Calculated properties

1. ordered LaIn<sub>0.5</sub>Ga<sub>0.5</sub>O<sub>3</sub> [P2<sub>1</sub>/c], for T = 300 K: r²SCAN frequency ω at which the normalized cumulative κ<sub>L</sub> of 100 nm grains reaches 50% 68 cm⁻¹, frequency ω at which the normalized cumulative κ<sub>L</sub> of 100 nm grains reaches 90% 263 cm⁻¹
2. Ho<sub>3</sub>GaS<sub>6</sub> [Cmc2<sub>1</sub>], for T = 300 K: r²SCAN frequency ω at which the normalized cumulative κ<sub>L</sub> of 100 nm grains reaches 50% 45 cm⁻¹, frequency ω at which the normalized cumulative κ<sub>L</sub> of 100 nm grains reaches 90% 116 cm⁻¹
3. Ag2SnGeS4 [Pmn21], at 300 K: r²SCAN frequency ω at which the normalized cumulative κ<sub>L</sub> of 100 nm grains reaches 50% 25 cm⁻¹, frequency ω at which the normalized cumulative κ<sub>L</sub> of 100 nm grains reaches 90% 127 cm⁻¹
4. Nd<sub>2</sub>HgO<sub>4</sub> [C2/m], for T = 600 K: r²SCAN frequency ω at which the normalized cumulative κ<sub>L</sub> of 100 nm grains reaches 50% 52 cm⁻¹, frequency ω at which the normalized cumulative κ<sub>L</sub> of 100 nm grains reaches 90% 154 cm⁻¹
5. BaCuF4 [Cmc21], at 300 K: r²SCAN frequency ω at which the normalized cumulative κ<sub>L</sub> of 100 nm grains reaches 50% 50 cm⁻¹, frequency ω at which the normalized cumulative κ<sub>L</sub> of 100 nm grains reaches 90% 274 cm⁻¹
6. Ba<sub>3</sub>Sc<sub>2</sub>MoO<sub>9</sub> [P-3m1], for T = 600 K: r²SCAN frequency ω at which the normalized cumulative κ<sub>L</sub> of 100 nm grains reaches 50% 85 cm⁻¹, frequency ω at which the normalized cumulative κ<sub>L</sub> of 100 nm grains reaches 90% 321 cm⁻¹
7. HfZrO4 [I41md], at 600 K: r²SCAN frequency ω at which the normalized cumulative κ<sub>L</sub> of 100 nm grains reaches 50% 105 cm⁻¹, frequency ω at which the normalized cumulative κ<sub>L</sub> of 100 nm grains reaches 90% 291 cm⁻¹
8. BaLa4Cu4FeO13 [P4/m], at 300 K: r2SCAN+U frequency ω at which the normalized cumulative κ<sub>L</sub> of 100 nm grains reaches 50% 69 cm⁻¹, frequency ω at which the normalized cumulative κ<sub>L</sub> of 100 nm grains reaches 90% 394 cm⁻¹